First-principles data

formula; system; functional; remark; surface excess stress parallel to the cell edge of length 5.04 Å (positive values indicate tension) [N/m]; in-plane surface stress normal to the 5.04 Å lattice vector (positive = tensile) [N/m]; surface shear stress magnitude along the 5.04 Å cell vector [N/m]
free-standing (101) slab of polar orthorhombic (Pca21) Hf0.5Zr0.5O2 with 4 cation layers; polar along c, Hf and Zr ordered in alternate layers, positive face with 3 adsorbed H2O minus 1 H⁺, negative face with 3 adsorbed H2O plus 1 H⁺, all per 37 Å²; r2SCAN+rVV10; not checked against measurements; -0.17; 0.11; 0.70
free-standing HfO2 slab (parent phase: antipolar orthorhombic Pbca, orientation: (010), cation layers: 6); orientation given for a 10.0 × 5.2 × 5.0 Å bulk cell, each surface carrying 2 adsorbed H2O per 50 Å²; r2SCAN+rVV10; not checked against measurements; -0.11; -1.15; 0.00